Calculations on V₇Ba₈O₂₂ [C2/m, No. 12] with r2SCAN+U (remark: the magnetic order is undecided) yield a magnetic moment per atom of 0.19 μB/atom.
With r²SCAN, we obtain for Li2CeCl6 [P42/mnm] a calculated E_g of 1.40 eV.
With r²SCAN, we obtain for Ti18S19 [Cm] an area-weighted mean surface energy from the Wulff construction of 1.02 J m⁻², a percentage area of the main crystallographic form in the equilibrium habit of 51 %, an equilibrium morphology flatness of 1.95, an elongation ratio of the Wulff shape of 1.22, an equilibrium morphology sphericity of 0.80 and a formation energy of a 5 nm nanoparticle of -1.480 eV/atom.
Calculations on GaInZn₂O₅ [P6₃/mmc, No. 194] with r²SCAN yield a self-trapped hole (STH) binding energy of 0.25 eV and a depth of the in-gap state of the self-trapped hole of 0.65 eV.
With r2SCAN+rVV10, we obtain for Sn₄Se₃S₅ [Cm, No. 8] a mass per unit volume of 4.94 g/cm3, an energy relative to competing phases of 8 meV/atom and a cohesive energy of 3.60 eV/atom.
Calculations on Al3BC3 [P-3c1] with r²SCAN yield a mass per unit volume of 2.67 g/cm3, an energy relative to competing phases of -34 meV/atom and a cohesive energy of 5.91 eV/atom. Experimentally, Al3BC3 (phase not stated) has a density of 2.58 g/cm³ (ceramic).
Calculations on CuBaO₂ [P4₂/mmc, No. 131] with r2SCAN+U, Reuss's bound at 300 K yield a Reuss-averaged bulk modulus at room temperature from r2SCAN with a Hubbard U correction of 106.2 GPa. Experiment gives CuBaO2 (Im-3m) a bulk modulus of 114 GPa.
With r²SCAN, we obtain for AgLu₇Ge₄O₂₀ [P1, No. 1] an elastic shear modulus of 53 GPa and a Young's modulus (Y) of 133 GPa.
Calculations on CuLa₁₅O₂₄ (111) [I4/m, No. 87] with r²SCAN yield an ionization potential of 4.79 eV.
With r2SCAN+D4, we obtain for a neutral N vacancy in Li2HfN2 [P-3m1] a vacancy-induced Δμ_tot of 0.00 μ_B.
Calculations on Cu2PtI3 [Imm2] with r²SCAN yield an elastic shear modulus of 14 GPa and a Young's modulus (Y) of 38 GPa.
Calculations on RaAg2SnS4 [I222] with r²SCAN yield a volume of 26.4 Å^3/atom.
Calculations on TiC₂N₄ (010) [Pbcn, No. 60] with r2SCAN+rVV10 yield a γ_surf of 0.52 J m⁻².
With r²SCAN, we obtain for TaP (107) [I4₁md, No. 109] a γ_surf of 2.64 J m⁻².
Calculations on Li3Sb(OH)6Cl2 [P321] with r2SCAN+rVV10 yield a magnetic moment per atom of 0.00 μB/atom.
With HSE06, we obtain for W₆ThLa₃O₂₄ [P1, No. 1] (nonmagnetic calculation) a calculated E_g of 2.07 eV.
Calculations on Nb₁₂Sn₇O₄₄ [P-1, No. 2] with r²SCAN yield a mass per unit volume of 5.71 g/cm3, an energy relative to competing phases of 25 meV/atom and a cohesive energy of 6.10 eV/atom.
With HSE06+D3, we obtain for BSe [R-3m, No. 166] a calculated minimum direct energy gap of 3.89 eV, a calculated SOC-corrected band gap of 2.41 eV, a mass per unit volume of 4.84 g/cm3 and an energy relative to competing phases of 11 meV/atom.
With r²SCAN, we obtain for Rh₄Mg₄ScLu [P4/mmm, No. 123] a volume of 17.1 Å^3/atom.
Calculations on In₂ZnGeN₄ (010) [Pc, No. 7] with the study of adsorption in HSE06+D4 (starting from r2SCAN's structures) yield an energy change on oxygen adsorption using the HSE06 hybrid functional with Grimme's D4 dispersion of 2.07 eV, an energy change on sulfur adsorption using the HSE06 hybrid functional with Grimme's D4 dispersion of -0.61 eV and an oxygen adsorption energy minus sulfur adsorption energy using HSE06 with the D4 dispersion correction of 2.68 eV.
With r²SCAN, we obtain for Cs2Cd2O3 [C2/m] a volume of 21.5 Å^3/atom.
With r²SCAN, we obtain for AgNb3O8 [C2/c] an elastic shear modulus of 45 GPa and a Young's modulus (Y) of 121 GPa.
Calculations on Ca16SmCu31O64 [P-1] with r2SCAN+U yield a volume of 11.1 Å^3/atom.
Calculations on the (001) surface of TaW3Ir4Pt4 [Amm2] with r²SCAN yield a γ_surf of 2.42 J m⁻².
Calculations on Ga₂GeTe [I-42d, No. 122] with HSE06+D3 yield a magnetic moment per atom of 0.00 μB/atom.
Calculations on Y15AuTi15MoO56 [R-3m] with r²SCAN yield a mass per unit volume of 5.19 g/cm3, an energy relative to competing phases of 31 meV/atom and a cohesive energy of 6.91 eV/atom.
Calculations on Zr₆Hf₂N (01-11) [P-3m1, No. 164] with r²SCAN yield an electron work function of 3.71 eV.
With r2SCAN+rVV10, we obtain for Ca₂LiIBr₂ClF (10-1) [P2₁/m, No. 11] a γ_surf of 0.23 J m⁻².
Calculations on Nb₆Sc₅CoO₂₄ [P-1, No. 2] with r²SCAN yield a largest local moment of 2.87 μ_B, a saturation magnetisation μ_0M_s of 0.00 T and an energy gain of the FM state over the most stable alternative spin configuration of -2.4 meV per magnetic atom.
With DD-r2SCANH with spin-orbit coupling, we obtain for KLi2AgP2O7 [C2221] an energy by which the lowest direct gap exceeds the band gap with the DD-r2SCANH functional of 0.02 eV.
Calculations on Mo₂Mn₃NiN₆ [R-3m, No. 166] with r²SCAN yield an elastic shear modulus of 121 GPa and a Young's modulus (Y) of 310 GPa.
Calculations on the (001) surface of Mg13TeS12 [C2/m] with r²SCAN yield a γ_surf of 0.40 J m⁻².